- ZrTi3O8 [C222], +1.5% biaxial strain in the (010) plane: rigid-ion Morse (force field) E_strain 5.348 meV atom⁻¹, average in-plane stress (σ_xx + σ_yy)/2 (tensile > 0) 4.688 GPa
- Li₂Ca₄ZnCd [R3̄m], biaxially strained by +3% in the (0001) plane, cell otherwise fixed: PET-MAD-S 1.6 (machine-learned potential) E_strain 9.452 meV atom⁻¹, average in-plane stress (σ_xx + σ_yy)/2 (tensile > 0) 1.703 GPa
- FePtNi6 [P4/mmm], -1% biaxial strain in the (110) plane: SevenNet-l3i5 (machine-learned potential) E_strain 2.606 meV atom⁻¹, average in-plane stress (σ_xx + σ_yy)/2 (tensile > 0) -3.662 GPa
- ordered Sc₀.₅In₀.₅N [R3̄m], biaxially strained by +3.6% in the (0001) plane, cell otherwise fixed: PBEsol E_strain 43.03 meV atom⁻¹, average in-plane stress (σ_xx + σ_yy)/2 (tensile > 0) 15.12 GPa
- TiNbMoSi6 [P2], +2.25% biaxial strain in the (001) plane, other dimensions held: r2SCAN (remark: doubtful) E_strain 20.04 meV atom⁻¹
- Ag2PbO2 [C2/c], -3% uniaxial strain along [100]: PET-MAD-S 1.6 (machine-learned potential) E_strain 1.896 meV atom⁻¹, uniaxial normal stress (compression negative) -1.096 GPa
- Be2C [Fm-3m], +3% uniaxial strain along [110]: PBEsol E_strain 8.634 meV atom⁻¹, uniaxial normal stress (compression negative) 13.41 GPa
- L12 Pt₃Ga [Pm3̄m], uniaxial [001] strain of +4.5%: PBE (remark: doubtful) E_strain 17.49 meV atom⁻¹
- W₂TeO₉ [P4/mmm], (001) plane strained biaxially by -2%: r2SCAN E_strain 25.50 meV atom⁻¹, average in-plane stress (σ_xx + σ_yy)/2 (tensile > 0) -15.33 GPa
- ZnTiO₃ [Pna2₁], (001) plane strained biaxially by +1.5%: rigid-ion Morse (force field) (remark: doubtful) E_strain 3.865 meV atom⁻¹, average in-plane stress (σ_xx + σ_yy)/2 (tensile > 0) 3.873 GPa
- MgCd₂Zn₃O₆ [Cm], uniaxial [001] strain of -3%: MACE-MPA-0 (machine-learned potential) E_strain 2.899 meV atom⁻¹, uniaxial normal stress (compression negative) -2.170 GPa
- CuAu-ordered Al₀.₅Ga₀.₅As, uniaxial [100] strain of +1%: GFN1-xTB (tight binding) E_strain 0.545 meV atom⁻¹, uniaxial normal stress (compression negative) 0.752 GPa
- CdH₂O₂ [P3̄m1], uniaxial [112̄0] strain of +1.5%: r2SCAN+rVV10 E_strain 0.520 meV atom⁻¹, uniaxial normal stress (compression negative) 1.312 GPa
- ZnIn₂ [I4/mcm], +2.4% axial strain along [001] at fixed cross-section: PET-MAD-S 1.6 (machine-learned potential) E_strain 2.249 meV atom⁻¹, uniaxial normal stress (compression negative) 1.324 GPa
- PbSi2C3 [Imm2], +2.4% uniaxial strain along [010], other dimensions held: PET-MAD-S 1.6+D3(BJ) (machine-learned potential) E_strain 8.712 meV atom⁻¹, uniaxial normal stress (compression negative) 9.080 GPa
- eulytite (Bi₄Si₃O₁₂), uniaxial [001] strain of -1.6%: PET-MAD-S 1.6 (machine-learned potential) E_strain 1.564 meV atom⁻¹, uniaxial normal stress (compression negative) -2.181 GPa
- Nb3W4 [Cm], +3% shear strain between [010] and [001]: optB88-vdW E_strain 5.336 meV atom⁻¹, τ 3.306 GPa
- TiMoC [P3m1], biaxially strained by +2.4% in the (101̄0) plane, cell otherwise fixed: PET-OMat-S (machine-learned potential) E_strain 21.84 meV atom⁻¹, average in-plane stress (σ_xx + σ_yy)/2 (tensile > 0) 10.97 GPa
- ideal beta-cristobalite GeO2 [Fd-3m], +2% biaxial strain in the (110) plane: rigid-ion Morse (force field) E_strain 9.002 meV atom⁻¹, average in-plane stress (σ_xx + σ_yy)/2 (tensile > 0) 3.483 GPa
- Ge3SSeTe [Cm], +4.5% shear strain between [010] and [001]: PET-MAD-S 1.6 (machine-learned potential) E_strain 6.366 meV atom⁻¹, τ 1.802 GPa
- RuCuAl₄ [P2₁/m], +3% axial strain along [001] at fixed cross-section: PET-MAD-S 1.6 (machine-learned potential) E_strain 7.771 meV atom⁻¹, uniaxial normal stress (compression negative) 5.132 GPa
- WTi₃Si₂Ge₂ [Pm], biaxially strained by -3.6% in the (001) plane, cell otherwise fixed: r2SCAN E_strain 43.12 meV atom⁻¹, average in-plane stress (σ_xx + σ_yy)/2 (tensile > 0) -13.30 GPa
- Al₄P₂AsSb [Pmm2], uniaxial [001] strain of -1.5%: PBE E_strain 1.213 meV atom⁻¹, uniaxial normal stress (compression negative) -1.076 GPa
- ordered W₀.₅Mo₀.₅N [P3m1], (0001) plane strained biaxially by -0.75%: PET-OMat-S (machine-learned potential) E_strain 1.727 meV atom⁻¹, average in-plane stress (σ_xx + σ_yy)/2 (tensile > 0) -3.566 GPa